Computed values

| compound | system | functional | remark | nuclear quadrupole coupling constant C_Q of ¹⁷O [MHz] |
|---|---|---|---|---|
| low-density amorphous structure of InGaZnO4 at 5.24 grams per cubic centimetre | O atom (bonded to 3 In and 1 Zn; 3.81 Å from the defect) at interstitial H (charge +1; as a hydroxyl; nearest metals In at 2.8 Å, Zn at 2.9 Å, In at 3.0 Å, Zn at 3.0 Å and In at 3.1 Å) | HSE06 on r2SCAN geometries | such values missed their lab check; a learned potential made the glass; includes a lasting rearrangement of the glass | -2.91 |